Simulation summary

(101) Mo₄PtTa₅ surface [P4/mmm, #123], film thickness 6.3 Å | DFT-HSE06 (remark: doubtful) | density of states within about 0.2 eV of the Fermi energy 0.557 states/eV per atom
WNi2 [P6/mmm], (10-10) surface, 3.5 Å film | DFT-HSE06 | density of states within about 0.2 eV of the Fermi energy 0.568 states/eV per atom | spin polarisation of the electronic states near the Fermi level -41.82 % | largest local spin magnetic moment μ_spin 0.847 Bohr magnetons
Sr4SnP [P4/mmm], (101) surface, 17.4 Å film | r2SCAN+D3(BJ)-ATM+SOC | density of states within about 0.2 eV of the Fermi energy 0.466 states/eV per atom
UNiSb2 [P4/nmm] | PBEsol+SOC (remark: doubtful) | density of states within about 0.2 eV of the Fermi energy 1.643 states/eV per atom | largest local spin magnetic moment μ_spin 1.157 Bohr magnetons | largest magnitude of the atomic orbital moment μL 1.785 Bohr magnetons
Ir4CuAl5 [P4/mmm], (110) surface, 4.2 Å film | r2SCAN+SOC | density of states within about 0.2 eV of the Fermi energy 0.558 states/eV per atom
(110) InPdPtSc surface [F-43m, #216], film thickness 6.9 Å | BLYP | density of states within about 0.2 eV of the Fermi energy 0.611 states/eV per atom
(11-20) KTe₂Zr surface [R3m, #160], film thickness 8.1 Å | DFT-PBEsol | density of states within about 0.2 eV of the Fermi energy 0.577 states/eV per atom
CF₂Ti₂ [P-3m1, #164], two-dimensional (2D) nanosheet, 3-layer | DFT (LDA) | density of states within about 0.2 eV of the Fermi energy 0.363 states/eV per atom
(110) Pt₅ScZn₄ surface [P4/mmm, #123], film thickness 8.2 Å | DFT-HSE06 (remark: doubtful) | density of states within about 0.2 eV of the Fermi energy 0.372 states/eV per atom
MgNa₆Sn₂ [C2/m, #12] | SOGGA | density of states within about 0.2 eV of the Fermi energy 0.126 states/eV per atom
AlRu₂Si [P4/mmm, #123] | DFT-r2SCAN | density of states within about 0.2 eV of the Fermi energy 0.412 states/eV per atom | ⟨vF⟩ 5.838 10⁵ m/s
(11-20) LaNO₂Sc₂ surface [P-3m1, #164], film thickness 8.0 Å | DFT-PBEsol | density of states within about 0.2 eV of the Fermi energy 0.466 states/eV per atom
(11-20) Au₂Pd surface [R-3m, #166], film thickness 8.5 Å | DFT-PBEsol | density of states within about 0.2 eV of the Fermi energy 0.525 states/eV per atom
CrTi2MoN4 [P3m1], (11-20) surface, 7.0 Å film | DFT-HSE06 (remark: doubtful: the average over energy may be far from the value at the Fermi level itself, and can even change the other way) | density of states within about 0.2 eV of the Fermi energy 0.322 states/eV per atom
(001) Al₂Au₅Zn₂ surface [C2/m, #12], film thickness 20.7 Å | DFT-HSE06 | density of states within about 0.2 eV of the Fermi energy 0.208 states/eV per atom
(001) SiTaZr surface [I4/mmm, #139], film thickness 7.3 Å | GAM (remark: doubtful) | density of states within about 0.2 eV of the Fermi energy 0.638 states/eV per atom